Calculated properties

α-cristobalite SiO₂(101) slab bearing 4.9 single silanols (≡Si-OH) per square nanometer of surface, band of the torsion of OH bonded to B (mixed with the skeletal bend at B bonded to three O; the lower in wavenumber of 2 such; 2 modes per cell) at the reacting site before the step B-O-H* + Hf(NMe2)4 → B-O-Hf(NMe2)3* + HNMe2 (earlier: BCl3 binds at O-H and loses Cl as HCl, then H2O replaces the grafted group's Cl with OH, releasing HCl (twice)), cell area 1.6 nm² | DFT-PBEsol (remark: not checked against measurements; less sure, as it couples to atoms that were held) | IR intensity per cell from the dynamic dipole normal to the surface 85 km/mol
β-Si3N4(0001) with 6.0 NH2 and 6.0 NH per nm², band of the antisymmetric Si-C stretch of CH3 bonded to Si (mixed with the rock of CH3 bonded to Si; skeletal bend at Si bonded to two C, Cl and N; one mode per cell) at the reacting site after the step N-H* + SiMe3Cl → N-SiMe2Cl* + CH4, 1.5 nm² cell | DFT-PBEsol (remark: not checked against measurements; the product may have lower forms) | IR intensity per cell from the dynamic dipole normal to the surface 3.5 km/mol